[PBEsol on HSE06 geometries] GaP, Ga on the P site (Ga(P)), q = 0, S = 1, approx. C3v (remark: the ground state is unsure): net spin magnetization summed over all Ga sites = 1.18 electrons, net spin magnetization summed over all P sites = 0.82 electrons